Calculations on a (110)-oriented film of Zn2Mg3Sr4 (~8 Å thick, indexed on the ordered crystal's axes, outermost Zn replaced by Cd) with HSE06 hybrid DFT yield a vacuum work function of 2.72 eV.